According to r²SCAN+rVV10, the (010) surface of orthorhombic TlSnPS4 in Pna21 (terminated by Tl (out of TlPS), with S, S, PS (out of TlPS), Sn, S, S, Sn, TlPS, S, S, S, S, TlPS and Sn beneath) has a γ_surf of 0.28 J/m².
At the r²SCAN+rVV10 level, the (10-12) surface of trigonal CaZn2Sb2 in P-3m1 (Sb-terminated, with Zn beneath) shows a γ_surf of 0.63 J/m².
According to DFT-r2SCAN, the (001) surface of monoclinic La6N3SeS2 in C2/m (terminated by a half layer of Se, with La beneath) has a γ_surf of 1.08 J/m².
According to DFT-r2SCAN, the (100) surface of SrBi2Nb2O9 in Cmc21 (ending in half a plane of O over Bi) has a γ_surf of 0.94 J/m².
At the r²SCAN+U level, the (11-1) surface of monoclinic W(PO4)F in C2/c (O-terminated, with P beneath) shows a γ_surf of 1.12 J/m².
According to DFT-r2SCAN, the (103) surface of tetragonal HoMn2Ge2 in I4/mmm (Mn-terminated, with Ge beneath) has a γ_surf of 1.02 J/m².
At the DFT-r2SCAN level, the (100) surface of tetragonal BaPtZnSn2 in P4/nmm (BaPtZnSn2-terminated, with BaPtZnSn2 beneath) shows a γ_surf of 0.78 J/m².
At the DFT-r2SCAN level, the (102) surface of tetragonal ScMnAsO in P4/nmm (MnO-terminated, with As beneath) shows a γ_surf of 0.73 J/m².
At the r²SCAN+rVV10 level, the (100) surface of monoclinic InAsS in P21/m (S-terminated, with In beneath) shows a γ_surf of 0.45 J/m².
According to DFT-r2SCAN, the (101) surface of tetragonal GdRu2P2 in I4/mmm (P-terminated, with Ru beneath) has a γ_surf of 1.73 J/m².
According to DFT-r2SCAN, the (100) surface of tetragonal Sr3Ti2O5F4 in I4/mmm (Sr3Ti2O5F4-terminated, with Sr3Ti2O5F4 beneath) has a γ_surf of 0.86 J/m².
At the DFT-r2SCAN level, the (010) surface of monoclinic BaRh2Si9 in C2/c (terminated by a half layer of Si, with Ba beneath) shows a γ_surf of 1.19 J/m².
At the r²SCAN+rVV10 level, the (100) surface of monoclinic BaIn2P2 in P21/m (In-terminated, with P beneath) shows a γ_surf of 0.91 J/m².
According to DFT-r2SCAN, the (001) surface of tetragonal MgPt5Ge in P4/mmm (terminated by a half layer of Ge, with 2 Pt beneath) has a γ_surf of 1.48 J/m².
According to DFT-r2SCAN, the (10-10) surface of trigonal SnB2O3F2 in P31m (terminated by a half layer of SnO, with BF beneath) has a γ_surf of 0.46 J/m².
According to DFT-r2SCAN, the (011) surface of orthorhombic Ca2MgPt2 in Immm (Ca-terminated, with Pt beneath) has a γ_surf of 1.03 J/m².